DFT results

[r²SCAN] SrAu2Al2 (space group P4/nmm): rms displacement along one axis at 0 K (Sr) = 0.043 Å, rms displacement along one axis at 0 K (Au) = 0.037 Å, rms displacement along one axis at 0 K (Al) = 0.055 Å
[r²SCAN] hexagonal Na3Ca3AlP4 (space group P63mc), at T = 600 K: median free path (heat carriers) = 14 nm, median speed (heat carriers) = 3.2 km/s, median lifetime (heat carriers) = 4.1 ps
[r²SCAN] SrPtIrO6 (space group P312): nearest neighbours (Ir–O) = 1.94 Å, nearest neighbours (Pt–O) = 2.00 Å, nearest neighbours (Sr–O) = 2.51 Å
[HSE06 + spin-orbit coupling] orthorhombic ordered InAs0.75P0.25 (space group Pmm2), p-type conduction: Seebeck coefficient at 900 K (doping 1e+18 per cm³) = 286 μV/K, Seebeck coefficient at 900 K (doping 1e+19 per cm³) = 428 μV/K, Seebeck coefficient at 900 K (doping 1e+20 per cm³) = 247 μV/K, Seebeck coefficient at 900 K (doping 1e+21 per cm³) = 102 μV/K
[r²SCAN] Dy2O2(CN2) (space group P-3m1), at 300 K: lattice thermal conductivity within one 100 nm grain (a) = 7.7 W/(m K), lattice thermal conductivity within one 100 nm grain (b) = 7.7 W/(m K), lattice thermal conductivity within one 100 nm grain (c) = 3.9 W/(m K)
[HSE06 + spin-orbit coupling] tetragonal ZnInGaTe4 (space group I-4): undoped Seebeck coefficient with scattering by density of states (900 K) = -244 μV/K
[r²SCAN] monoclinic LuY15O24 (space group C2): energy above hull = 1 meV/atom, cohesive energy = 7.23 eV/atom, density = 5.29 g/cm³
[r2SCAN + spin-orbit coupling] triclinic RbAu(SO4)2 (space group P-1), n-type carriers (remark: The electrons are so heavy that they may hop rather than move in bands, which the calculation assumes): Seebeck coefficient at 900 K (doping 1e+18 per cm³) = -808 μV/K, Seebeck coefficient at 900 K (doping 1e+19 per cm³) = -609 μV/K, Seebeck coefficient at 900 K (doping 1e+20 per cm³) = -410 μV/K, Seebeck coefficient at 900 K (doping 1e+21 per cm³) = -205 μV/K